With r2SCAN+rVV10, we obtain for the 121Sb Mössbauer spectrum of Ba₂GeSb₂ (P2₁/c) an average Mössbauer isomer shift (IS) referenced to InSb of 0.40 mm/s.

With r2SCAN + spin-orbit coupling, we obtain for CaPtH6 (R-3m) a band gap Eg including spin-orbit coupling (r2SCAN) of 2.40 eV.

With r2SCAN, we obtain for PdRhLa₃ (P2₁/c) a formation enthalpy of -0.7 eV per atom.

With r2SCAN, we obtain for Pb₃Pt₂NiYbLa₂ (Amm2) a La 5d partial density of states at the Fermi level per eV per La atom of 0.40, a La 4f partial density of states at the Fermi level per eV per La atom of 0.057, an Yb 5d partial density of states at the Fermi level per eV per Yb atom of 0.26, an Yb 4f partial density of states at the Fermi level per eV per Yb atom of 3.49, a Ni 3d partial density of states at the Fermi level per eV per Ni atom of 0.44 and a Pt 5d partial density of states at the Fermi level per eV per Pt atom of 0.14.

With r2SCAN+rVV10, we obtain for C₈H₉N₃ (P2₁/c) a number of electrons in occupied 2p states per C atom of 2.8, a centroid of the occupied C 2p PDOS (E_VBM = 0) of -5.69 eV, a number of electrons in occupied 1s states per H atom of 0.6, a centroid of the occupied H 1s PDOS (E_VBM = 0) of -6.66 eV, a number of electrons in occupied 2p states per N atom of 3.6 and a centroid of the occupied N 2p PDOS (E_VBM = 0) of -5.19 eV.

Calculations on In₃Cs (I4̄m2) with r2SCAN yield a number of electrons in occupied 5p states per Cs atom of 5.9, a centroid of the occupied Cs 5p PDOS (E_VBM = 0) of -10.35 eV, a number of electrons in occupied 5s states per In atom of 1.1, a centroid of the occupied In 5s PDOS (E_VBM = 0) of -5.49 eV, a number of electrons in occupied 5p states per In atom of 2.1 and a centroid of the occupied In 5p PDOS (E_VBM = 0) of -2.62 eV.

Calculations on NaK₂OI (P4/mmm) with r2SCAN+rVV10 yield an electric field gradient (EFG) Vzz at potassium nuclei of -6.72 ×10²¹ V/m², a K quadrupolar asymmetry parameter ηQ of 0.16, a K quadrupolar coupling magnitude of 9.80 MHz, a frequency of the uppermost K NQR line of 4.92 MHz, an electric field gradient (EFG) Vzz at sodium nuclei of -4.96 ×10²¹ V/m² and a Na quadrupolar asymmetry parameter ηQ of 0.00.

Calculations on Pd₂CeGe₂ (I4/mmm) with r2SCAN yield a Ge quadrupolar coupling magnitude of 27.1 MHz and a frequency of the uppermost Ge NQR line of 4.52 MHz.

With r2SCAN+rVV10, we obtain for PaIn₃Ca₂Te₆ (C2/m) a number of electrons in occupied 5s states per Te atom of 1.7, a centroid of the occupied Te 5s PDOS (E_VBM = 0) of -11.01 eV, a number of electrons in occupied 5p states per Te atom of 4.6 and a centroid of the occupied Te 5p PDOS (E_VBM = 0) of -2.55 eV.

With HSE06, we obtain for C₃₀H₃₀Dy₂N₂O₁₆ (P1̄) (remark: 4f levels left out) a calculated Eg (direct) of 4.41 eV.

Calculations on ScUPo₃ (Cmcm) with r2SCAN+rVV10 yield an average QTAIM atomic volume of U of 25.2 Å^3, an average QTAIM atomic volume of Sc of 12.4 Å^3 and an average QTAIM atomic volume of Po of 41.7 Å^3.

With r2SCAN+rVV10, we obtain for Ag₄SbSe₄ (C2/m) an electric field gradient (EFG) Vzz at antimony nuclei of 3.67 ×10²¹ V/m², a Sb quadrupolar asymmetry parameter ηQ of 0.89, a Sb quadrupolar coupling magnitude of 48.1 MHz and a frequency of the uppermost Sb NQR line of 13.0 MHz.

Calculations on Zn₃Ba₅ (P4/mmm) with r2SCAN+rVV10 yield a maximum ρλ over the transport axes of 33.9 ×10⁻¹⁶ Ω m².

With r2SCAN, we obtain for Mg₈Sr₃Ba (P3m1) an average QTAIM atomic volume of Ba of 33.8 Å^3, an average QTAIM atomic volume of Sr of 25.0 Å^3 and an average QTAIM atomic volume of Mg of 34.5 Å^3.

Calculations on AlZr₄C₂ (Cmcm) with r2SCAN yield a real dielectric function ε1(633 nm) of 5.6 and an imaginary permittivity ε″ at 633 nm of 13.

Calculations on Ag₂Y₃Si₄ (C2/m) with r2SCAN yield an imaginary part of the interband dielectric function at 0.5 eV of 40, an imaginary part of the interband dielectric function at 0.75 eV of 30, an imaginary part of the interband dielectric function at 1 eV of 30, an imaginary part of the interband dielectric function at 1.25 eV of 22, an imaginary part of the interband dielectric function at 1.5 eV of 19 and an imaginary part of the interband dielectric function at 2 eV of 17.

With r2SCAN, we obtain for Ca3Ti2O7 (I4/mmm) an elastic tensor component C11 of 320 GPa, an elastic tensor component C12 of 79.9 GPa, an elastic tensor component C13 of 101 GPa, an elastic tensor component C33 of 302 GPa, an elastic tensor component C44 of 89.5 GPa and an elastic tensor component C66 of 90.4 GPa.

With HSE06, we obtain for RbSbS2 (P-1) a calculated Eg (direct) of 2.72 eV, a calculated electronic band gap Eg with SOC included of 2.67 eV and a calculated minimum direct band gap with spin-orbit coupling of 2.69 eV.

With r2SCAN+rVV10, we obtain for HfHo₃Rb₃S₈ (R3̄m) an energy separation ΔE to the next valence band of 0.00 eV.

With r2SCAN, we obtain for Rb₂TeF₈ (Imm2) a number of electrons in occupied 4p states per Rb atom of 6.0, a centroid of the occupied Rb 4p PDOS (E_VBM = 0) of -6.82 eV, a number of electrons in occupied 5s states per Te atom of 0.8, a centroid of the occupied Te 5s PDOS (E_VBM = 0) of -9.51 eV, a number of electrons in occupied 5p states per Te atom of 1.1 and a centroid of the occupied Te 5p PDOS (E_VBM = 0) of -5.02 eV.

Calculations on Au₂LaSi (Cmcm) with r2SCAN yield an imaginary part of the interband dielectric function at 3 eV of 12 and an imaginary part of the interband dielectric function at 5 eV of 7.8.

With r2SCAN, we obtain for NpRb₂O₂F₄ (C2/m) a ΔE_hull of 0.0 meV per atom, a cohesive energy of the solid of 4.91 eV per atom, a density ρ of 5.33 g/cm3 and a ΔHf (incl. SOC) of -3.250 eV per atom.

Calculations on SnZr₆Sb₂ (P6̄2m) with r2SCAN yield a calculated electronic band gap of 0.0 eV.

Calculations on RhO₂H (Pmn2₁) with HSE06 yield a calculated electronic band gap of 2.8 eV.

With r2SCAN, we obtain for CsTi₂P₃O₁₀F₄ (P2/c) a mean Bader charge on cesium atoms of 0.96 e, a mean Bader charge on titanium atoms of 2.50 e, a mean Bader charge on phosphorus atoms of 3.92 e, a mean Bader charge on oxygen atoms of -1.47 e and a mean Bader charge on fluorine atoms of -0.76 e.

Calculations on CrCdRb₂Cl₆ (I4/mmm) with HSE06 yield a calculated Eg (direct) of 2.35 eV.

With r2SCAN, we obtain for Au₃Nb₄Ta₂C₃ (C2/c) a cell volume per atom of 15 Å³ per atom.

With r2SCAN, we obtain for CuPdCeGe₂ (I4̄m2) a Ce 5d partial density of states at the Fermi level per eV per Ce atom of 0.50, a Ce 4f partial density of states at the Fermi level per eV per Ce atom of 0.98, a Pd 4d partial density of states at the Fermi level per eV per Pd atom of 0.23, a Cu 3d partial density of states at the Fermi level per eV per Cu atom of 0.12, a Ge 4s partial density of states at the Fermi level per eV per Ge atom of 0.035 and a Ge 4p partial density of states at the Fermi level per eV per Ge atom of 0.30.

Calculations on SrPt5Si3 (Cmcm) with r2SCAN yield a number of electrons in occupied 5d states per Pt atom of 9.0, a platinum 5d band centre (filled states only, Fermi level at zero) of -4.01 eV, a number of electrons in occupied 3p states per Si atom of 2.9 and a silicon 3p band centre (filled states only, Fermi level at zero) of -4.50 eV.

Calculations on La6P3TeSe2 (C2/m) with r2SCAN+rVV10 yield a C_abs/V of a small sphere in water (400–700 nm) of 8.0 μm²/μm³ and a C_abs/V of a small sphere in water (700–1350 nm) of 21 μm²/μm³.

Calculations on C₃₂H₂₄N₂O₈Rh₂ (C2/m) with r2SCAN+rVV10 yield an average QTAIM atomic volume of N of 11.9 Å^3, an average QTAIM atomic volume of H of 6.7 Å^3, an average QTAIM atomic volume of Rh of 12.9 Å^3, an average QTAIM atomic volume of C of 10.8 Å^3 and an average QTAIM atomic volume of O of 14.9 Å^3.

Calculations on PdZr₂Hf₂ (C2/m) with r2SCAN (remark: metallic, and in good metals electrons carry most of the heat) yield a bulk modulus divided by modulus of rigidity of 2.98, a longitudinal acoustic velocity of 4.04 km s⁻¹, a transverse sound velocity of 1.95 km s⁻¹, a mean sound velocity vm of 2.19 km s⁻¹, a Debye temp. of 237 K and a κ_min of 0.58 W/mK.